SiC (space group P-6m2), +1% uniaxial strain along [11-20], other dimensions held; r2SCAN+rVV10; avg. NN distance r$_{NN}$: 1.783 angstrom; distance from carbon to the closest atom in its first coordination shell: 1.783 angstrom; largest C–ligand distance in the first coordination shell: 1.788 angstrom
ordered In$_{0.5}$Ga$_{0.25}$Al$_{0.25}$Sb$_{0.75}$As$_{0.25}$ (space group No. 1), +2% biaxial strain in the (001) plane, other dimensions held; r²SCAN; avg. NN distance r$_{NN}$: 2.633 angstrom; distance from aluminum to the closest atom in its first coordination shell: 2.515 angstrom; largest Al–ligand distance in the first coordination shell: 2.720 angstrom
In$_{2}$TiY$_{2}$ (space group No. 71); r²SCAN (remark: doubtful: two programs disagree under PBEsol); avg. NN distance r$_{NN}$: 2.997 angstrom; unit-cell parameter b: 6.527 angstrom; lattice constant c: 9.173 angstrom; average of the 4 shortest interatomic distances from the Ti site: 2.836 angstrom
ordered Cd$_{0.2}$Zn$_{0.8}$S (space group No. 160), +5.4% shear strain between [0001] and [11-20]; HSE06; avg. NN distance r$_{NN}$: 2.363 angstrom; distance from zinc to the closest atom in its first coordination shell: 2.344 angstrom; largest Zn–ligand distance in the first coordination shell: 2.389 angstrom
NiRhMo (space group No. 194), on the lattice of TaRhNi; GGA-PBEsol; avg. NN distance r$_{NN}$: 2.509 angstrom; average of the 11 shortest interatomic distances from the Mo site: 2.662 angstrom
ZrO$_{2}$ (space group No. 137), +1.5% shear strain between [100] and [001]; r²SCAN; avg. NN distance r$_{NN}$: 2.075 angstrom; distance from oxygen to the closest atom in its first coordination shell: 2.075 angstrom; largest O–ligand distance in the first coordination shell: 2.078 angstrom
Be5Pt (space group F-43m), +3.38% shear strain between [001] and [110]; r²SCAN; avg. NN distance r$_{NN}$: 2.202 angstrom; distance from beryllium to the closest atom in its first coordination shell: 2.077 angstrom; largest Be–ligand distance in the first coordination shell: 2.625 angstrom
IrPd$_{5}$Mo$_{2}$ (space group No. 38), +2.25% shear strain between [100] and [001]; r²SCAN; avg. NN distance r$_{NN}$: 2.670 angstrom; distance from molybdenum to the closest atom in its first coordination shell: 2.650 angstrom; largest Mo–ligand distance in the first coordination shell: 2.805 angstrom